| compound | symmetry | method | result |
|---|---|---|---|
| tetragonal Co₄Pd₄PtNi₄ | I4/m, #87 | GGA-PBEsol | lattice constant a 9.330 Å; lattice constant c 3.647 Å; density 11.42 g/cm³; mean distance to the nearest neighbour 2.481 Å |
| triclinic C₁₆H₁₄IN₃O₂ | P1, #1 | vdW-DF-cx | theoretical smallest direct gap 2.954 eV |